Calculated properties

When barium hexaferrite (space group P63mc, no. 186) is calculated with r2SCAN, at 0 K, by one route, the spontaneous polarisation is 2.6 μC/cm².